First-principles data

compound & symmetry & method & result \\
\hline
FeAs$_{2}$O$_{6}$ & C2/m, No. 12 & r2SCAN+U & root mean square displacement (RMSD) of Fe along the crystallographic a axis at 298 K 0.075 Å; u$_{rms}$(Fe) along b at 298 K 0.074 Å; rms displacement of Fe along c at 298 K 0.071 Å; root mean square displacement (RMSD) of As along the crystallographic a axis at 298 K 0.052 Å; u$_{rms}$(As) along b at 298 K 0.052 Å; rms displacement of As along c at 298 K 0.065 Å \\
TlBaAsS4 & P21/m & r2SCAN+rVV10 & root mean square displacement (RMSD) of Tl along the crystallographic a axis at 298 K 0.177 Å; u$_{rms}$(Tl) along b at 298 K 0.213 Å; rms displacement of Tl along c at 298 K 0.158 Å; root mean square displacement (RMSD) of Ba along the crystallographic a axis at 298 K 0.133 Å; u$_{rms}$(Ba) along b at 298 K 0.132 Å; rms displacement of Ba along c at 298 K 0.137 Å \\
NiCo$_{2}$F$_{6}$ & P4$_{2}$/mnm, No. 136 & r2SCAN+U & rms displacement of Ni along c at 298 K 0.070 Å; root-mean-square displacement of nickel perpendicular to the c axis at 298 K 0.079 Å; rms displacement of Co along c at 298 K 0.070 Å; root-mean-square displacement of cobalt perpendicular to the c axis at 298 K 0.082 Å; rms displacement of F along c at 298 K 0.087 Å; root-mean-square displacement of fluorine perpendicular to the c axis at 298 K 0.111 Å \\
Ca$_{2}$BiGaO$_{6}$ & P2$_{1}$/c, No. 14 & r²SCAN & root mean square displacement (RMSD) of Ca along the crystallographic a axis at 298 K 0.082 Å; u$_{rms}$(Ca) along b at 298 K 0.078 Å; rms displacement of Ca along c at 298 K 0.086 Å; root mean square displacement (RMSD) of Bi along the crystallographic a axis at 298 K 0.058 Å; u$_{rms}$(Bi) along b at 298 K 0.055 Å; rms displacement of Bi along c at 298 K 0.057 Å \\
In$_{4}$Se$_{3}$ & Pnnm, No. 58 & r2SCAN+rVV10 & root mean square displacement (RMSD) of In along the crystallographic a axis at 298 K 0.140 Å; u$_{rms}$(In) along b at 298 K 0.146 Å; rms displacement of In along c at 298 K 0.144 Å; root mean square displacement (RMSD) of Se along the crystallographic a axis at 298 K 0.130 Å; u$_{rms}$(Se) along b at 298 K 0.131 Å; rms displacement of Se along c at 298 K 0.108 Å \\
Ce$_{2}$MnN$_{3}$ & Immm, No. 71 & r²SCAN & root mean square displacement (RMSD) of Ce along the crystallographic a axis at 298 K 0.058 Å; u$_{rms}$(Ce) along b at 298 K 0.061 Å; rms displacement of Ce along c at 298 K 0.055 Å; root mean square displacement (RMSD) of Mn along the crystallographic a axis at 298 K 0.068 Å; u$_{rms}$(Mn) along b at 298 K 0.049 Å; rms displacement of Mn along c at 298 K 0.057 Å \\
HgCdTe2 & I-42d & r2SCAN+rVV10 & rms displacement of Hg along c at 298 K 0.193 Å; root-mean-square displacement of mercury perpendicular to the c axis at 298 K 0.202 Å; rms displacement of Cd along c at 298 K 0.168 Å; root-mean-square displacement of cadmium perpendicular to the c axis at 298 K 0.166 Å; rms displacement of Te along c at 298 K 0.146 Å; root-mean-square displacement of tellurium perpendicular to the c axis at 298 K 0.146 Å \\
SrYAgTe$_{3}$ & P2$_{1}$/m, No. 11 & r2SCAN+rVV10 & root mean square displacement (RMSD) of Y along the crystallographic a axis at 298 K 0.104 Å; u$_{rms}$(Y) along b at 298 K 0.095 Å; rms displacement of Y along c at 298 K 0.109 Å; root mean square displacement (RMSD) of Te along the crystallographic a axis at 298 K 0.113 Å; u$_{rms}$(Te) along b at 298 K 0.101 Å; rms displacement of Te along c at 298 K 0.106 Å \\
LT-Mg$_{2}$NiH$_{4}$ & - & r²SCAN & root mean square displacement (RMSD) of Mg along the crystallographic a axis at 298 K 0.114 Å; u$_{rms}$(Mg) along b at 298 K 0.103 Å; rms displacement of Mg along c at 298 K 0.107 Å; root mean square displacement (RMSD) of Ni along the crystallographic a axis at 298 K 0.084 Å; u$_{rms}$(Ni) along b at 298 K 0.082 Å; rms displacement of Ni along c at 298 K 0.081 Å \\
Ba2HfVO6 & I4/mmm & r2SCAN+U & rms displacement of O along c at 298 K 0.078 Å; root-mean-square displacement of oxygen perpendicular to the c axis at 298 K 0.078 Å \\
Rh$_{3}$InSnSe$_{2}$ & R$\bar{3}$m, No. 166 & r²SCAN & rms displacement of Rh along c at 298 K 0.125 Å; root-mean-square displacement of rhodium perpendicular to the c axis at 298 K 0.084 Å; rms displacement of In along c at 298 K 0.101 Å; root-mean-square displacement of indium perpendicular to the c axis at 298 K 0.082 Å; rms displacement of Sn along c at 298 K 0.074 Å; root-mean-square displacement of tin perpendicular to the c axis at 298 K 0.098 Å \\
Ag$_{6}$PtF$_{12}$ & R$\bar{3}$, No. 148 & r²SCAN & rms displacement of Ag along c at 298 K 0.134 Å; root-mean-square displacement of silver perpendicular to the c axis at 298 K 0.143 Å; rms displacement of Pt along c at 298 K 0.106 Å; root-mean-square displacement of platinum perpendicular to the c axis at 298 K 0.115 Å; rms displacement of F along c at 298 K 0.170 Å; root-mean-square displacement of fluorine perpendicular to the c axis at 298 K 0.171 Å \\
Ca$_{2}$YBiO$_{6}$ & R3, No. 146 & r²SCAN & rms displacement of O along c at 298 K 0.091 Å; root-mean-square displacement of oxygen perpendicular to the c axis at 298 K 0.083 Å \\
La3Cu4P4O2 & I4/mmm & r²SCAN & rms displacement of O along c at 298 K 0.092 Å; root-mean-square displacement of oxygen perpendicular to the c axis at 298 K 0.075 Å \\
Ca(HSeO$_{3}$)$_{2}$·H$_{2}$O & P$\bar{1}$, No. 2 & r²SCAN & root mean square displacement (RMSD) of Ca along the crystallographic a axis at 298 K 0.098 Å; u$_{rms}$(Ca) along b at 298 K 0.091 Å; rms displacement of Ca along c at 298 K 0.103 Å; root mean square displacement (RMSD) of H along the crystallographic a axis at 298 K 0.185 Å; u$_{rms}$(H) along b at 298 K 0.174 Å; rms displacement of H along c at 298 K 0.178 Å \\
Sr$_{3}$Al$_{2}$MoO$_{9}$ & P$\bar{3}$m1, No. 164 & r²SCAN & rms displacement of O along c at 298 K 0.077 Å; root-mean-square displacement of oxygen perpendicular to the c axis at 298 K 0.077 Å \\
BaAsS$_{3}$ & P2$_{1}$/c, No. 14 & r2SCAN+rVV10 & root mean square displacement (RMSD) of S along the crystallographic a axis at 298 K 0.134 Å; u$_{rms}$(S) along b at 298 K 0.139 Å; rms displacement of S along c at 298 K 0.123 Å \\
TlAgS & Pnma, No. 62 & r²SCAN & root mean square displacement (RMSD) of Tl along the crystallographic a axis at 298 K 0.175 Å; u$_{rms}$(Tl) along b at 298 K 0.187 Å; rms displacement of Tl along c at 298 K 0.167 Å; root mean square displacement (RMSD) of Ag along the crystallographic a axis at 298 K 0.213 Å; u$_{rms}$(Ag) along b at 298 K 0.157 Å; rms displacement of Ag along c at 298 K 0.168 Å \\
HgBeTe2 & Pmc21 & r2SCAN+rVV10 & root mean square displacement (RMSD) of Hg along the crystallographic a axis at 298 K 0.158 Å; u$_{rms}$(Hg) along b at 298 K 0.150 Å; rms displacement of Hg along c at 298 K 0.142 Å; root mean square displacement (RMSD) of Be along the crystallographic a axis at 298 K 0.127 Å; u$_{rms}$(Be) along b at 298 K 0.124 Å; rms displacement of Be along c at 298 K 0.118 Å \\
CaLaCoNbO$_{6}$ & Pc, No. 7 & r2SCAN+U & root mean square displacement (RMSD) of Co along the crystallographic a axis at 298 K 0.069 Å; u$_{rms}$(Co) along b at 298 K 0.069 Å; rms displacement of Co along c at 298 K 0.066 Å; root mean square displacement (RMSD) of Nb along the crystallographic a axis at 298 K 0.062 Å; u$_{rms}$(Nb) along b at 298 K 0.062 Å; rms displacement of Nb along c at 298 K 0.062 Å \\
NaVO$_{2}$ & C2/m, No. 12 & r2SCAN+U & root mean square displacement (RMSD) of Na along the crystallographic a axis at 298 K 0.089 Å; u$_{rms}$(Na) along b at 298 K 0.089 Å; rms displacement of Na along c at 298 K 0.083 Å; root mean square displacement (RMSD) of V along the crystallographic a axis at 298 K 0.059 Å; u$_{rms}$(V) along b at 298 K 0.057 Å; rms displacement of V along c at 298 K 0.064 Å \\
ZnV2Te2O10 & P-1 & r²SCAN & root mean square displacement (RMSD) of Te along the crystallographic a axis at 298 K 0.077 Å; u$_{rms}$(Te) along b at 298 K 0.071 Å; rms displacement of Te along c at 298 K 0.078 Å; root mean square displacement (RMSD) of O along the crystallographic a axis at 298 K 0.095 Å; u$_{rms}$(O) along b at 298 K 0.086 Å; rms displacement of O along c at 298 K 0.091 Å \\
Sr$_{5}$As$_{4}$ & Cmce, No. 64 & r2SCAN+rVV10 & root mean square displacement (RMSD) of Sr along the crystallographic a axis at 298 K 0.100 Å; u$_{rms}$(Sr) along b at 298 K 0.110 Å; rms displacement of Sr along c at 298 K 0.105 Å; root mean square displacement (RMSD) of As along the crystallographic a axis at 298 K 0.101 Å; u$_{rms}$(As) along b at 298 K 0.102 Å; rms displacement of As along c at 298 K 0.103 Å \\
MgNiO$_{2}$ & I4$_{1}$/amd, No. 141 & r2SCAN+U & rms displacement of Mg along c at 298 K 0.064 Å; root-mean-square displacement of magnesium perpendicular to the c axis at 298 K 0.065 Å; rms displacement of Ni along c at 298 K 0.059 Å; root-mean-square displacement of nickel perpendicular to the c axis at 298 K 0.058 Å; rms displacement of O along c at 298 K 0.065 Å; root-mean-square displacement of oxygen perpendicular to the c axis at 298 K 0.064 Å \\